{"compound": "Σ21 (4-21)[11-2] symmetric tilt grain boundary in fcc Au", "method": "r²SCAN", "shortest Au-Au contact [Å]": 2.74}